At the r2SCANh level, Cu15ZnB16PSe31 (P1) shows a calculated electronic band gap of 2.03 eV. According to HSE06, the beryllium hafnium nitride Be4HfN4 (P2/c) has a calculated electronic band gap of 3.34 eV.